DFT results

With r2SCAN, we obtain for BaNi2Zn (R-3m) a mean Bader basin volume (Ba) of 29.1 Å³, a mean Bader basin volume (Ni) of 17.6 Å³ and a mean Bader basin volume (Zn) of 18.1 Å³. Calculations on ordered Ga0.25Al0.75Sb (P-43m) with r2SCAN+rVV10 yield a mean Bader basin volume (Ga) of 20.5 Å³, a mean Bader basin volume (Al) of 10.1 Å³ and a mean Bader basin volume (Sb) of 45.3 Å³. Calculations on TiCuSn (P6_3mc) with r2SCAN yield a mean Bader basin volume (Ti) of 12.1 Å³, a mean Bader basin volume (Cu) of 15.4 Å³ and a mean Bader basin volume (Sn) of 22.9 Å³. With r2SCAN, we obtain for D023 MnPd3 (I4/mmm) a mean Bader basin volume (Mn) of 10.8 Å³ and a mean Bader basin volume (Pd) of 16.2 Å³. Calculations on VCoGa (P6_3/mmc) with r2SCAN yield a mean Bader basin volume (V) of 10.3 Å³, a mean Bader basin volume (Co) of 13.1 Å³ and a mean Bader basin volume (Ga) of 13.3 Å³. Calculations on Ca2Au5Sn (I4mm) with r2SCAN yield a mean Bader basin volume (Ca) of 13.6 Å³, a mean Bader basin volume (Au) of 26.0 Å³ and a mean Bader basin volume (Sn) of 23.2 Å³. With r2SCAN+rVV10, we obtain for Ra2US6 (P4_2/nmc) a mean Bader basin volume (Ra) of 29.7 Å³, a mean Bader basin volume (U) of 18.8 Å³ and a mean Bader basin volume (S) of 27.7 Å³. With r2SCAN, we obtain for SrMg6Ga4 (P-6m2) a mean Bader basin volume (Sr) of 22.5 Å³, a mean Bader basin volume (Mg) of 8.2 Å³ and a mean Bader basin volume (Ga) of 41.8 Å³. Calculations on SrCaSn2S4 (P2/m) with r2SCAN+rVV10 yield a mean Bader basin volume (Sr) of 18.1 Å³, a mean Bader basin volume (Ca) of 13.8 Å³, a mean Bader basin volume (Sn) of 22.8 Å³ and a mean Bader basin volume (S) of 30.7 Å³. Calculations on Sr2FeOsO6 (Fm-3m) with r2SCAN+U yield a mean Bader basin volume (Sr) of 15.8 Å³, a mean Bader basin volume (Fe) of 7.2 Å³, a mean Bader basin volume (Os) of 10.2 Å³ and a mean Bader basin volume (O) of 12.2 Å³. Calculations on Hf4NbZn3 (P4/mmm) with r2SCAN yield a mean Bader basin volume (Hf) of 17.1 Å³, a mean Bader basin volume (Nb) of 21.3 Å³ and a mean Bader basin volume (Zn) of 19.2 Å³. Calculations on Rb4AuO4 (I4/m) with r2SCAN yield a mean Bader basin volume (Rb) of 25.7 Å³, a mean Bader basin volume (Au) of 22.0 Å³ and a mean Bader basin volume (O) of 16.2 Å³.